Computed values

Within r2SCAN, Ti₄CuAg [P4/mmm, no. 123] is found to have an E_f of -0.09 eV/atom.